clean m-HfO2(001), O atom (bonded to C, and to Hf of the surface) of intact adsorbed CO2, surface coverage 0.95 nm⁻² by r2SCAN on r2SCAN+rVV10 geometries (remark: the surface is metastable, as it has a lower form) => Bader charge of O (ground state) -1.23 e, Bader charge of O (with the core hole, counting its charge) -0.70 e, adsorbate's gain of Bader electrons with the core hole (which overstates the charge transfer) 0.37
hydroxylated hexagonal La2O3(0001) surface at a coverage of 10.0 OH nm⁻², surface O atom (bonded to H and 2 La, and to Si of the adsorbate; donating an H bond to Cl; 0.3 Å above the adsorbate-free surface's top heavy atom; one of 2 alike) beside reacted SiH2Cl2 (split into SiH2 (on O) and 2 × Cl (on La)), surface coverage 0.83 nm⁻² by r2SCAN on r2SCAN+rVV10 geometries (remark: one of several forms of this termination; the surface is metastable, as it has a lower form; other products may be lower) => Bader charge of O (ground state) -1.52 e